First-principles data

When Au2Ag4Pd3 in C2/m, #12 is calculated with DFT (r2SCAN), the mean interband ε2 from 800 to 2500 nm is 29. We ran DFT (r2SCAN) on RhY2Ge3 in Pmm2, #25 and found that its mean interband ε2 from 800 to 2500 nm is 31. When BaCu8P4 in I4/m is calculated with DFT (r2SCAN), the mean interband ε2 from 800 to 2500 nm is 12. We ran DFT (r2SCAN) on In4ZnPt in P4/mmm, #123 and found that its mean interband ε2 from 800 to 2500 nm is 35. We ran DFT (r2SCAN) on MgRh2Ir in Imm2 and found that its mean interband ε2 from 800 to 2500 nm is 59. We ran DFT (r2SCAN) on SnRhLa in P-62m, #189 and found that its mean interband ε2 from 800 to 2500 nm is 22. We ran DFT (r2SCAN) on RuTbSi in Pnma, #62 and found that its mean interband ε2 from 800 to 2500 nm is 26. When Ir2CrTi3 in Cmmm, #65 is calculated with DFT (r2SCAN), the mean interband ε2 from 800 to 2500 nm is 34. We ran DFT (r2SCAN) on Sn2GaPd9 in P4/mmm, #123 and found that its mean interband ε2 from 800 to 2500 nm is 35. We ran r2SCAN+rVV10 on Bi2Pd4Ba3 in C2/m, #12 and found that its mean interband ε2 from 800 to 2500 nm is 17. We ran DFT (r2SCAN) on Ru2CaSrSi4 in Pm, #6 and found that its mean interband ε2 from 800 to 2500 nm is 20. We ran DFT (r2SCAN) on Al9Mg2La in R-3m, #166 and found that its mean interband ε2 from 800 to 2500 nm is 79. When Sn2Ru2SrB in P4/mmm, #123 is calculated with DFT (r2SCAN), the mean interband ε2 from 800 to 2500 nm is 18. We ran r2SCAN+rVV10 on CrSrC in P4/nmm, #129 and found that its mean interband ε2 from 800 to 2500 nm is 18. When YZn12 in I4/mmm is calculated with DFT (r2SCAN), the mean interband ε2 from 800 to 2500 nm is 42. We ran DFT (r2SCAN) on RhCo2La4 in I-42d, #122 and found that its mean interband ε2 from 800 to 2500 nm is 46. We ran DFT (r2SCAN) on Sn3GaIn4Ba2 in P-4m2, #115 and found that its mean interband ε2 from 800 to 2500 nm is 26. We ran DFT (r2SCAN) on SnYSi in Cmcm, #63 and found that its mean interband ε2 from 800 to 2500 nm is 26. We ran r2SCAN+rVV10 on La5SbTe4 in I4/mmm and found that its mean interband ε2 from 800 to 2500 nm is 2.9. We ran DFT (r2SCAN) on ScRuGa in P-62m and found that its mean interband ε2 from 800 to 2500 nm is 24. We ran DFT (r2SCAN) on BiAu10Ba in Pmmm, #47 and found that its mean interband ε2 from 800 to 2500 nm is 41. We ran DFT (r2SCAN) on In4Rh5Ti in P4/mmm, #123 and found that its mean interband ε2 from 800 to 2500 nm is 33. When SnTiSc2C in P4/mmm, #123 is calculated with DFT (r2SCAN), the mean interband ε2 from 800 to 2500 nm is 13. We ran DFT (r2SCAN) on NiMn3Zr2 in R-3m, #166 and found that its mean interband ε2 from 800 to 2500 nm is 39.